{"compound": "RePt2", "space_group": "P-3m1", "system": "face: (0 0 1)", "method": "r2SCAN, with faces that a learned potential relaxed and DFT didn't", "E_form of a 5 nm particle from MLFF-relaxed slabs not re-relaxed in DFT [eV per atom]": 0.243}
{"compound": "Ba31BrNaO31", "space_group": "I4mm, tetragonal", "method": "PBE0", "theoretical density [g/cc]": 5.89, "E_compound − E_competing phases [meV/atom]": 25}
{"compound": "V-Ni-Pt compound VNiPt", "space_group": "Cmcm, orthorhombic", "method": "r2SCAN", "formation energy per atom [eV per atom]": -0.39}
{"compound": "GaAlSb2", "space_group": "I-42d", "method": "r2SCAN+rVV10", "volume [Å3/atom]": 28.8}
{"compound": "Cs2NaAs", "space_group": "Cmcm", "system": "(100) surface", "method": "r2SCAN+rVV10", "ionization potential [eV]": 2.03}
{"compound": "HfMg3N6O3Ti5", "space_group": "C2/m, monoclinic", "method": "r2SCAN", "rigidity modulus [GPa]": 165, "Young modulus [GPa]": 402}
{"compound": "Ge2Mo2NbTe5", "space_group": "I-42m, tetragonal", "system": "neutral Mo vacancy defect", "method": "r2SCAN+rVV10", "net moment change per monovacancy (ΔM_vac) [μ_B]": 0.73}
{"compound": "wurtzite-derived beta-copper(I) gallium oxide", "method": "r2SCAN+rVV10", "rigidity modulus [GPa]": 34, "Young modulus [GPa]": 93}
{"compound": "barium lanthanum cadmium selenide (BaLa2CdSe5)", "space_group": "I4/mcm, tetragonal", "system": "(112) face", "method": "r2SCAN+rVV10", "surface energy γ [J/m²]": 0.60}
{"compound": "Cd4In4IrLi3Pd4", "space_group": "P4/mmm, tetragonal", "method": "r2SCAN+rVV10", "volume [Å3/atom]": 16.9}
{"compound": "hafnium mercury boride (Hf3HgB5)", "space_group": "P-3m1, trigonal", "method": "r2SCAN", "formation energy per atom [eV per atom]": -0.90}
{"compound": "sodium tin phosphide (NaSnP)", "space_group": "P21/c, monoclinic", "method": "r2SCAN+rVV10", "theoretical density [g/cc]": 3.75, "cohesive energy of the solid [eV per atom]": 3.01}